Calculated properties

Formula	Functional	Remark	BDE(0 K) [eV]
the gas-phase dissociation Ir(C2H4) → Ir + C2H4	B2GP-PLYP-D3(BJ)//ωB97X-D3(BJ)	not checked against measurements; includes a large, rough spin-orbit shift	2.16